DFT results

DFT (r2SCAN) run on K₂CuAs (space group Cmcm, no. 63) finished: Fermi surface complexity factor at a hole concentration of 10²¹ cm⁻³ and 600 K = 0.8